Simulation summary

Task: estimate the DFT (r2SCAN) result for ZnO (hexagonal, P63mc) with 6.25% Br occupancy on the O site (2.6×10²¹ cm⁻³) (periodic dopant array, charge state q = 0, cell fixed to the undoped r2SCAN lattice, local symmetry 3m) (remark: not checked against measurements).
Answer: ⟨d_NN⟩ around Br 2.410 Å, shortest nearest-neighbour bond length at the bromine atom 2.381 Å, longest bond distance from Br to its first coordination shell 2.497 Å, displacement of the Br atom from its ideal lattice site 0.17 Å and avg. NN bond length of the replaced host atom (undoped) 1.973 Å